Computed values

amorphous In-Ga-Zn oxide (In:Ga:Zn = 1:1:4), O atom (neighbours Zn at 1.95 Å (which has 3 O), Zn at 1.95 Å (4 O), Zn at 1.96 Å (4 O), Zn at 2.18 Å (5 O); 3.51 Å from the defect) at an O vacancy (charge +1; the missing O was bonded to 4 Zn; nearest metals Zn at 2.0 Å, Zn at 2.1 Å, Zn at 2.2 Å, Zn at 3.2 Å and Zn at 3.3 Å) by r2SCAN meta-GGA (remark: not checked against measurements; a learned potential made the glass; this form is never the stable one in HSE06) → isotropic component of the ¹⁷O hyperfine tensor -37.6 MHz, oxygen-17 principal hyperfine parameter A of smallest magnitude -29.3 MHz, ¹⁷O hyperfine coupling A_yy (intermediate-magnitude principal value) -29.4 MHz, largest-magnitude ¹⁷O A-tensor principal component -54.0 MHz
a-GaZnO (Ga:Zn = 1:2), O atom (neighbours Ga at 1.86 Å (which has 4 O), Zn at 1.99 Å (3 O), Zn at 2.00 Å (4 O), Zn at 2.03 Å (3 O); 2.91 Å from the defect) at an O vacancy (charge +1; the missing O was bonded to 4 Zn; nearest metals Zn at 1.8 Å, Zn at 2.2 Å, Zn at 2.2 Å, Zn at 2.5 Å and Zn at 3.3 Å) by LAK on r²SCAN geometries (remark: not checked against measurements; a learned potential made the glass; it may ionize in a larger cell; this form is never the stable one in HSE06) → isotropic component of the ¹⁷O hyperfine tensor -134 MHz, oxygen-17 principal hyperfine parameter A of smallest magnitude -127 MHz, ¹⁷O hyperfine coupling A_yy (intermediate-magnitude principal value) -127 MHz, largest-magnitude ¹⁷O A-tensor principal component -148 MHz
amorphous InGaZnO4, O atom (neighbours Ga at 1.97 Å (which has 4 O), Zn at 2.04 Å (4 O), Zn at 2.09 Å (4 O), In at 2.17 Å (4 O); 3.3 Å from the defect) at an O vacancy holding one H (charge 0; as H on metal; the missing O was bonded to 2 In, 1 Ga and 1 Zn; nearest metals Ga at 2.1 Å, In at 2.2 Å, Zn at 2.3 Å, In at 2.3 Å and Zn at 3.3 Å) by r2SCAN meta-GGA (remark: not checked against measurements; a learned potential made the glass; the structure isn't a minimum in HSE06; it may ionize in a larger cell; this form is never the stable one in HSE06) → isotropic component of the ¹⁷O hyperfine tensor -52.9 MHz, oxygen-17 principal hyperfine parameter A of smallest magnitude -44.0 MHz, ¹⁷O hyperfine coupling A_yy (intermediate-magnitude principal value) -44.1 MHz, largest-magnitude ¹⁷O A-tensor principal component -70.5 MHz
amorphous In-Ga-Zn oxide (In:Ga:Zn = 4:1:1), O atom (neighbours In at 2.10 Å (which has 5 O), In at 2.12 Å (5 O), In at 2.20 Å (5 O); 5.63 Å from the defect) at an O vacancy holding one H (charge 0; as H on metal; the missing O was bonded to 2 In, 1 Ga and 1 Zn; nearest metals Zn at 2.0 Å, In at 2.3 Å, In at 2.3 Å, Ga at 2.3 Å and Ga at 3.3 Å) by r2SCAN meta-GGA (remark: not checked against measurements; a learned potential made the glass; it may ionize in a larger cell; this form is never the stable one in HSE06) → isotropic component of the ¹⁷O hyperfine tensor -60.7 MHz, oxygen-17 principal hyperfine parameter A of smallest magnitude -52.4 MHz, ¹⁷O hyperfine coupling A_yy (intermediate-magnitude principal value) -52.6 MHz, largest-magnitude ¹⁷O A-tensor principal component -77.2 MHz
amorphous 4:2:3 indium-gallium-zinc oxide, O atom (neighbours Zn at 2.00 Å (which has 4 O), Zn at 2.01 Å (4 O), Zn at 2.05 Å (4 O), In at 2.06 Å (4 O); 2.7 Å from the defect) at an O vacancy (charge +1; the missing O was bonded to 3 In; nearest metals In at 2.1 Å, In at 2.1 Å, In at 2.5 Å, Zn at 2.9 Å and In at 3.3 Å) by LAK on r²SCAN geometries (remark: not checked against measurements; a learned potential made the glass; it may ionize in a larger cell; this form is never the stable one in HSE06) → isotropic component of the ¹⁷O hyperfine tensor -90.0 MHz, oxygen-17 principal hyperfine parameter A of smallest magnitude -76.0 MHz, ¹⁷O hyperfine coupling A_yy (intermediate-magnitude principal value) -76.0 MHz, largest-magnitude ¹⁷O A-tensor principal component -117 MHz
amorphous 1:3:6 indium-gallium-zinc oxide, O atom (neighbours Zn at 1.88 Å (which has 3 O), Zn at 1.96 Å (4 O), Zn at 2.03 Å (4 O), Zn at 2.08 Å (4 O); 2.53 Å from the defect) with the most spin in its sphere at interstitial H (charge 0; as H on metal; nearest metals Zn at 1.7 Å, Zn at 1.7 Å, Zn at 2.8 Å, Zn at 3.0 Å and Zn at 3.1 Å) by HSE06 on r²SCAN geometries (remark: a learned potential made the glass; the structure isn't a minimum in HSE06; this form is never the stable one in HSE06) → isotropic component of the ¹⁷O hyperfine tensor -19.0 MHz, oxygen-17 principal hyperfine parameter A of smallest magnitude 37.0 MHz, ¹⁷O hyperfine coupling A_yy (intermediate-magnitude principal value) 38.0 MHz, largest-magnitude ¹⁷O A-tensor principal component -131 MHz
a-InZnO (In:Zn = 1:3), O atom (neighbours Zn at 1.92 Å (which has 4 O), Zn at 2.02 Å (4 O), Zn at 2.04 Å (4 O), In at 2.16 Å (5 O); 2.46 Å from the defect) at interstitial H (charge 0; as H on metal; nearest metals Zn at 1.8 Å, Zn at 1.8 Å, Zn at 2.4 Å, Zn at 3.0 Å and Zn at 3.1 Å) by HSE06 on r²SCAN geometries (remark: a learned potential made the glass; the structure isn't a minimum in HSE06; this form is never the stable one in HSE06) → isotropic component of the ¹⁷O hyperfine tensor -22.8 MHz, oxygen-17 principal hyperfine parameter A of smallest magnitude -4.4 MHz, ¹⁷O hyperfine coupling A_yy (intermediate-magnitude principal value) -4.7 MHz, largest-magnitude ¹⁷O A-tensor principal component -59.3 MHz
amorphous 2:1:2 indium-gallium-zinc oxide, O atom (neighbours Ga at 1.83 Å (which has 3 O), In at 2.22 Å (5 O), In at 2.37 Å (6 O), In at 2.46 Å (6 O); 3.32 Å from the defect) at an O vacancy (charge +1; the missing O was bonded to 1 In and 2 Ga; nearest metals Ga at 1.7 Å, Ga at 1.9 Å, In at 2.6 Å, Ga at 3.1 Å and Zn at 3.4 Å) by r2SCAN meta-GGA (remark: not checked against measurements; a learned potential made the glass; this form is never the stable one in HSE06) → isotropic component of the ¹⁷O hyperfine tensor -40.5 MHz, oxygen-17 principal hyperfine parameter A of smallest magnitude -27.8 MHz, ¹⁷O hyperfine coupling A_yy (intermediate-magnitude principal value) -28.0 MHz, largest-magnitude ¹⁷O A-tensor principal component -65.7 MHz
amorphous 2:3:1 indium-gallium-zinc oxide, O atom (neighbours Ga at 1.88 Å (which has 4 O), In at 2.08 Å (6 O), In at 2.16 Å (5 O); 3.24 Å from the defect) at an O vacancy holding two H (charge +1; as H2; the missing O was bonded to 1 In, 2 Ga and 1 Zn; nearest metals Ga at 2.1 Å, Ga at 2.3 Å, In at 2.4 Å, Zn at 2.8 Å and Ga at 3.4 Å) by HSE06 on r²SCAN geometries (remark: not checked against measurements; a learned potential made the glass; this form is never the stable one in HSE06) → isotropic component of the ¹⁷O hyperfine tensor -106 MHz, oxygen-17 principal hyperfine parameter A of smallest magnitude -97.0 MHz, ¹⁷O hyperfine coupling A_yy (intermediate-magnitude principal value) -98.0 MHz, largest-magnitude ¹⁷O A-tensor principal component -124 MHz
amorphous 5:1:6 indium-gallium-zinc oxide, O atom (neighbours Zn at 1.97 Å (which has 4 O), In at 2.08 Å (6 O), In at 2.08 Å (5 O); 2.38 Å from the defect) at interstitial H (charge 0; as H on metal; nearest metals Zn at 1.7 Å, Zn at 1.7 Å, In at 3.0 Å, Ga at 3.3 Å and Zn at 3.7 Å) by LAK on r²SCAN geometries (remark: a learned potential made the glass; the structure isn't a minimum in HSE06; this form is never the stable one in HSE06) → isotropic component of the ¹⁷O hyperfine tensor -44.7 MHz, oxygen-17 principal hyperfine parameter A of smallest magnitude -24.9 MHz, ¹⁷O hyperfine coupling A_yy (intermediate-magnitude principal value) -25.1 MHz, largest-magnitude ¹⁷O A-tensor principal component -84.1 MHz
amorphous 1:4:1 indium-gallium-zinc oxide, O atom (neighbours Ga at 1.82 Å (which has 4 O), Ga at 1.85 Å (3 O), Ga at 2.02 Å (5 O); 2.91 Å from the defect) at an O vacancy (charge +1; the missing O was bonded to 1 In and 2 Ga; nearest metals Ga at 1.7 Å, In at 2.2 Å, Ga at 2.7 Å, In at 3.4 Å and Ga at 3.4 Å) by LAK on r²SCAN geometries (remark: not checked against measurements; a learned potential made the glass; this form is never the stable one in HSE06) → isotropic component of the ¹⁷O hyperfine tensor -71.4 MHz, oxygen-17 principal hyperfine parameter A of smallest magnitude -64.2 MHz, ¹⁷O hyperfine coupling A_yy (intermediate-magnitude principal value) -64.3 MHz, largest-magnitude ¹⁷O A-tensor principal component -85.9 MHz
amorphous In-Zn oxide (In:Zn = 1:5), O atom (neighbours Zn at 1.90 Å (which has 3 O), Zn at 2.04 Å (4 O), Zn at 2.07 Å (4 O), In at 2.25 Å (5 O); 2.16 Å from the defect) at an O vacancy (charge +1; the missing O was bonded to 4 Zn; nearest metals Zn at 1.9 Å, Zn at 1.9 Å, Zn at 2.0 Å, Zn at 2.1 Å and Zn at 3.5 Å) by LAK on r²SCAN geometries (remark: not checked against measurements; a learned potential made the glass; it may ionize in a larger cell; this form is never the stable one in HSE06) → isotropic component of the ¹⁷O hyperfine tensor -43.8 MHz, oxygen-17 principal hyperfine parameter A of smallest magnitude -36.7 MHz, ¹⁷O hyperfine coupling A_yy (intermediate-magnitude principal value) -37.1 MHz, largest-magnitude ¹⁷O A-tensor principal component -57.6 MHz
amorphous In-Zn oxide (In:Zn = 1:1), O atom (neighbours Zn at 1.95 Å (which has 4 O), Zn at 1.97 Å (4 O), In at 2.10 Å (6 O), In at 2.38 Å (6 O); 2.36 Å from the defect) at interstitial H (charge 0; as H on metal; nearest metals Zn at 1.7 Å, Zn at 1.8 Å, In at 3.0 Å, In at 3.1 Å and Zn at 3.2 Å) by LAK on r²SCAN geometries (remark: a learned potential made the glass; the structure isn't a minimum in HSE06; this form is never the stable one in HSE06) → isotropic component of the ¹⁷O hyperfine tensor -41.7 MHz, oxygen-17 principal hyperfine parameter A of smallest magnitude -19.1 MHz, ¹⁷O hyperfine coupling A_yy (intermediate-magnitude principal value) -19.4 MHz, largest-magnitude ¹⁷O A-tensor principal component -86.8 MHz
amorphous In-Ga oxide (In:Ga = 1:2), O atom (neighbours Ga at 1.89 Å (which has 5 O), In at 2.07 Å (5 O), In at 2.19 Å (5 O); 2.36 Å from the defect) at an O vacancy (charge +1; the missing O was bonded to 1 In and 2 Ga; nearest metals Ga at 1.8 Å, Ga at 1.9 Å, In at 2.0 Å, Ga at 3.0 Å and Ga at 3.3 Å) by LAK on r²SCAN geometries (remark: not checked against measurements; a learned potential made the glass; this form is never the stable one in HSE06) → isotropic component of the ¹⁷O hyperfine tensor -87.0 MHz, oxygen-17 principal hyperfine parameter A of smallest magnitude -75.0 MHz, ¹⁷O hyperfine coupling A_yy (intermediate-magnitude principal value) -76.0 MHz, largest-magnitude ¹⁷O A-tensor principal component -110 MHz
a-InGaO (In:Ga = 1:5), O atom (neighbours Ga at 1.89 Å (which has 4 O), Ga at 1.95 Å (3 O), Ga at 2.02 Å (5 O); 2.61 Å from the defect) at an O vacancy (charge +1; the missing O was bonded to 3 Ga; nearest metals Ga at 1.8 Å, Ga at 2.2 Å, Ga at 2.2 Å, Ga at 2.7 Å and Ga at 3.4 Å) by r2SCAN meta-GGA (remark: not checked against measurements; a learned potential made the glass; this form is never the stable one in HSE06) → isotropic component of the ¹⁷O hyperfine tensor -79.0 MHz, oxygen-17 principal hyperfine parameter A of smallest magnitude -69.0 MHz, ¹⁷O hyperfine coupling A_yy (intermediate-magnitude principal value) -70.0 MHz, largest-magnitude ¹⁷O A-tensor principal component -99.0 MHz
amorphous 3:1:2 indium-gallium-zinc oxide, O atom (neighbours Ga at 1.88 Å (which has 4 O), Ga at 1.89 Å (4 O), Ga at 1.90 Å (3 O); 3.1 Å from the defect) at an O vacancy (charge +1; the missing O was bonded to 2 In, 1 Ga and 1 Zn; nearest metals Ga at 1.8 Å, In at 2.2 Å, In at 2.6 Å, Zn at 2.7 Å and Ga at 3.7 Å) by HSE06 on r²SCAN geometries (remark: not checked against measurements; a learned potential made the glass; it may ionize in a larger cell; this form is never the stable one in HSE06) → isotropic component of the ¹⁷O hyperfine tensor -68.0 MHz, oxygen-17 principal hyperfine parameter A of smallest magnitude -58.0 MHz, ¹⁷O hyperfine coupling A_yy (intermediate-magnitude principal value) -58.4 MHz, largest-magnitude ¹⁷O A-tensor principal component -87.6 MHz
amorphous 1:3:2 indium-gallium-zinc oxide, O atom (neighbours Ga at 1.87 Å (which has 3 O), Ga at 1.88 Å (4 O), In at 2.16 Å (5 O); 2.95 Å from the defect) at an O vacancy holding one H (charge 0; as H on metal; the missing O was bonded to 3 Ga; nearest metals Ga at 1.9 Å, Ga at 1.9 Å, Ga at 2.5 Å, Ga at 3.3 Å and Ga at 3.3 Å) by HSE06 on r²SCAN geometries (remark: not checked against measurements; a learned potential made the glass; this form is never the stable one in HSE06) → isotropic component of the ¹⁷O hyperfine tensor -83.0 MHz, oxygen-17 principal hyperfine parameter A of smallest magnitude -66.0 MHz, ¹⁷O hyperfine coupling A_yy (intermediate-magnitude principal value) -67.0 MHz, largest-magnitude ¹⁷O A-tensor principal component -116 MHz
amorphous 3:1:1 indium-gallium-zinc oxide, O atom (neighbours In at 2.11 Å (which has 5 O), In at 2.14 Å (4 O), In at 2.18 Å (6 O); 3.23 Å from the defect) at an O vacancy (charge +1; the missing O was bonded to 4 In; nearest metals In at 1.9 Å, In at 2.1 Å, In at 2.3 Å, In at 2.8 Å and Zn at 3.8 Å) by HSE06 on r²SCAN geometries (remark: not checked against measurements; a learned potential made the glass; the structure isn't a minimum in HSE06; this form is never the stable one in HSE06) → isotropic component of the ¹⁷O hyperfine tensor -58.0 MHz, oxygen-17 principal hyperfine parameter A of smallest magnitude -41.8 MHz, ¹⁷O hyperfine coupling A_yy (intermediate-magnitude principal value) -42.1 MHz, largest-magnitude ¹⁷O A-tensor principal component -90.2 MHz
a-GaZnO (Ga:Zn = 5:1), O atom (neighbours Ga at 1.83 Å (which has 3 O), Ga at 1.89 Å (5 O), Zn at 1.92 Å (4 O); 3.25 Å from the defect) at an O vacancy holding one H (charge 0; as H on metal; the missing O was bonded to 3 Ga; nearest metals Ga at 1.6 Å, Ga at 1.8 Å, Ga at 2.0 Å, Ga at 3.5 Å and Ga at 3.5 Å) by HSE06 on r²SCAN geometries (remark: not checked against measurements; a learned potential made the glass; the structure isn't a minimum in HSE06; this form is never the stable one in HSE06) → isotropic component of the ¹⁷O hyperfine tensor -16.1 MHz, oxygen-17 principal hyperfine parameter A of smallest magnitude -6.1 MHz, ¹⁷O hyperfine coupling A_yy (intermediate-magnitude principal value) -6.3 MHz, largest-magnitude ¹⁷O A-tensor principal component -35.9 MHz
a-InZnO (In:Zn = 2:1), O atom (neighbours In at 2.14 Å (which has 4 O), In at 2.16 Å (5 O), In at 2.24 Å (5 O), In at 2.43 Å (6 O); 3.0 Å from the defect) at an O vacancy (charge +1; the missing O was bonded to 3 In; nearest metals In at 1.8 Å, In at 2.3 Å, In at 3.4 Å, In at 3.6 Å and In at 3.7 Å) by r2SCAN meta-GGA (remark: not checked against measurements; a learned potential made the glass; it may ionize in a larger cell; this form is never the stable one in HSE06) → isotropic component of the ¹⁷O hyperfine tensor -60.1 MHz, oxygen-17 principal hyperfine parameter A of smallest magnitude -48.4 MHz, ¹⁷O hyperfine coupling A_yy (intermediate-magnitude principal value) -48.6 MHz, largest-magnitude ¹⁷O A-tensor principal component -83.2 MHz
a-InZnO (In:Zn = 1:2), O atom (neighbours Zn at 2.05 Å (which has 4 O), In at 2.14 Å (3 O), In at 2.20 Å (6 O), In at 2.36 Å (6 O); 4.83 Å from the defect) at an O vacancy holding one H (charge 0; as H on metal; the missing O was bonded to 4 Zn; nearest metals Zn at 1.7 Å, Zn at 1.8 Å, Zn at 2.3 Å, Zn at 3.2 Å and Zn at 3.4 Å) by LAK on r²SCAN geometries (remark: not checked against measurements; a learned potential made the glass; this form is never the stable one in HSE06) → isotropic component of the ¹⁷O hyperfine tensor -45.3 MHz, oxygen-17 principal hyperfine parameter A of smallest magnitude -31.2 MHz, ¹⁷O hyperfine coupling A_yy (intermediate-magnitude principal value) -31.7 MHz, largest-magnitude ¹⁷O A-tensor principal component -72.9 MHz
amorphous 1:1:2 indium-gallium-zinc oxide, O atom (neighbours Zn at 1.94 Å (which has 5 O), Zn at 1.97 Å (4 O), Zn at 2.12 Å (4 O), In at 2.14 Å (4 O); 3.42 Å from the defect) at an O vacancy holding two H (charge +1; as H2; the missing O was bonded to 2 In and 2 Zn; nearest metals In at 2.1 Å, Zn at 2.3 Å, In at 2.6 Å, Zn at 3.0 Å and Ga at 3.4 Å) by r2SCAN meta-GGA (remark: not checked against measurements; a learned potential made the glass; it may ionize in a larger cell; this form is never the stable one in HSE06) → isotropic component of the ¹⁷O hyperfine tensor -83.0 MHz, oxygen-17 principal hyperfine parameter A of smallest magnitude -69.0 MHz, ¹⁷O hyperfine coupling A_yy (intermediate-magnitude principal value) -70.0 MHz, largest-magnitude ¹⁷O A-tensor principal component -110 MHz
amorphous Ga2O3, O atom (neighbours Ga at 1.83 Å (which has 4 O), Ga at 1.92 Å (3 O), Ga at 2.04 Å (5 O), Ga at 2.29 Å (6 O); 2.67 Å from the defect) at an O vacancy (charge +1; the missing O was bonded to 3 Ga; nearest metals Ga at 1.9 Å, Ga at 2.4 Å, Ga at 3.0 Å, Ga at 3.2 Å and Ga at 3.7 Å) by LAK on r²SCAN geometries (remark: not checked against measurements; a learned potential made the glass; this form is never the stable one in HSE06) → isotropic component of the ¹⁷O hyperfine tensor -74.3 MHz, oxygen-17 principal hyperfine parameter A of smallest magnitude -61.4 MHz, ¹⁷O hyperfine coupling A_yy (intermediate-magnitude principal value) -61.8 MHz, largest-magnitude ¹⁷O A-tensor principal component -99.9 MHz
amorphous Ga-Zn oxide (Ga:Zn = 2:1), O atom (neighbours Ga at 1.85 Å (which has 4 O), Ga at 1.88 Å (3 O), Zn at 1.98 Å (4 O); 2.8 Å from the defect) at an O vacancy (charge +1; the missing O was bonded to 3 Ga; nearest metals Ga at 1.6 Å, Ga at 1.9 Å, Ga at 2.1 Å, Zn at 3.2 Å and Ga at 3.2 Å) by r2SCAN meta-GGA (remark: not checked against measurements; a learned potential made the glass; this form is never the stable one in HSE06) → isotropic component of the ¹⁷O hyperfine tensor -60.4 MHz, oxygen-17 principal hyperfine parameter A of smallest magnitude -45.7 MHz, ¹⁷O hyperfine coupling A_yy (intermediate-magnitude principal value) -46.0 MHz, largest-magnitude ¹⁷O A-tensor principal component -89.4 MHz
amorphous Ga-Zn oxide (Ga:Zn = 1:5), O atom (neighbours Ga at 1.89 Å (which has 4 O), Zn at 1.98 Å (4 O), Zn at 2.03 Å (4 O), Zn at 2.10 Å (3 O); 3.37 Å from the defect) at an O vacancy (charge +1; the missing O was bonded to 4 Zn; nearest metals Zn at 1.8 Å, Zn at 2.3 Å, Zn at 2.5 Å, Zn at 2.7 Å and Zn at 3.1 Å) by HSE06 on r²SCAN geometries (remark: not checked against measurements; a learned potential made the glass; it may ionize in a larger cell; this form is never the stable one in HSE06) → isotropic component of the ¹⁷O hyperfine tensor -92.0 MHz, oxygen-17 principal hyperfine parameter A of smallest magnitude -87.0 MHz, ¹⁷O hyperfine coupling A_yy (intermediate-magnitude principal value) -87.0 MHz, largest-magnitude ¹⁷O A-tensor principal component -103 MHz
amorphous 2:1:1 indium-gallium-zinc oxide, O atom (neighbours Ga at 1.89 Å (which has 4 O), Ga at 1.91 Å (4 O), In at 2.17 Å (5 O); 3.03 Å from the defect) at an O vacancy (charge +1; the missing O was bonded to 3 In; nearest metals In at 1.8 Å, In at 2.1 Å, In at 2.3 Å, In at 3.1 Å and Ga at 3.3 Å) by LAK on r²SCAN geometries (remark: not checked against measurements; a learned potential made the glass; it may ionize in a larger cell; this form is never the stable one in HSE06) → isotropic component of the ¹⁷O hyperfine tensor -100 MHz, oxygen-17 principal hyperfine parameter A of smallest magnitude -91.0 MHz, ¹⁷O hyperfine coupling A_yy (intermediate-magnitude principal value) -91.0 MHz, largest-magnitude ¹⁷O A-tensor principal component -119 MHz
a-GaZnO (Ga:Zn = 1:1), O atom (neighbours Ga at 1.93 Å (which has 3 O), Zn at 1.96 Å (3 O), Zn at 2.01 Å (4 O), Zn at 2.18 Å (6 O); 2.59 Å from the defect) at an O vacancy holding one H (charge 0; as H on metal; the missing O was bonded to 2 Ga and 2 Zn; nearest metals Ga at 1.8 Å, Ga at 1.8 Å, Zn at 2.3 Å, Zn at 2.3 Å and Zn at 3.5 Å) by LAK on r²SCAN geometries (remark: not checked against measurements; a learned potential made the glass; this form is never the stable one in HSE06) → isotropic component of the ¹⁷O hyperfine tensor -73.3 MHz, oxygen-17 principal hyperfine parameter A of smallest magnitude -61.5 MHz, ¹⁷O hyperfine coupling A_yy (intermediate-magnitude principal value) -62.0 MHz, largest-magnitude ¹⁷O A-tensor principal component -96.5 MHz
amorphous 1:2:1 indium-gallium-zinc oxide, O atom (neighbours Zn at 1.86 Å (which has 3 O), Ga at 1.94 Å (6 O), Zn at 1.97 Å (4 O); 2.3 Å from the defect) at interstitial H (charge 0; as H on metal; nearest metals Zn at 1.7 Å, Zn at 2.6 Å, Ga at 2.9 Å, Ga at 3.2 Å and Zn at 3.3 Å) by LAK on r²SCAN geometries (remark: a learned potential made the glass; the structure isn't a minimum in HSE06; this form is never the stable one in HSE06) → isotropic component of the ¹⁷O hyperfine tensor -69.0 MHz, oxygen-17 principal hyperfine parameter A of smallest magnitude -27.0 MHz, ¹⁷O hyperfine coupling A_yy (intermediate-magnitude principal value) -27.0 MHz, largest-magnitude ¹⁷O A-tensor principal component -152 MHz
a-InGaO (In:Ga = 1:1), O atom (neighbours Ga at 1.87 Å (which has 4 O), Ga at 1.97 Å (5 O), In at 2.11 Å (3 O); 3.3 Å from the defect) at an O vacancy holding one H (charge 0; as H on metal; the missing O was bonded to 3 Ga; nearest metals Ga at 1.8 Å, In at 2.0 Å, Ga at 2.7 Å, Ga at 3.3 Å and Ga at 3.4 Å) by HSE06 on r²SCAN geometries (remark: not checked against measurements; a learned potential made the glass; this form is never the stable one in HSE06) → isotropic component of the ¹⁷O hyperfine tensor -19.4 MHz, oxygen-17 principal hyperfine parameter A of smallest magnitude -8.0 MHz, ¹⁷O hyperfine coupling A_yy (intermediate-magnitude principal value) -8.7 MHz, largest-magnitude ¹⁷O A-tensor principal component -41.6 MHz
In2O3 (amorphous), O atom (neighbours In at 2.08 Å (which has 4 O), In at 2.16 Å (4 O), In at 2.31 Å (7 O), In at 2.34 Å (5 O); 2.4 Å from the defect) at an O vacancy (charge +1; the missing O was bonded to 3 In; nearest metals In at 2.0 Å, In at 2.1 Å, In at 2.5 Å, In at 3.4 Å and In at 3.7 Å) by HSE06 on r²SCAN geometries (remark: not checked against measurements; a learned potential made the glass; this form is never the stable one in HSE06) → isotropic component of the ¹⁷O hyperfine tensor -43.9 MHz, oxygen-17 principal hyperfine parameter A of smallest magnitude -32.0 MHz, ¹⁷O hyperfine coupling A_yy (intermediate-magnitude principal value) -32.4 MHz, largest-magnitude ¹⁷O A-tensor principal component -67.3 MHz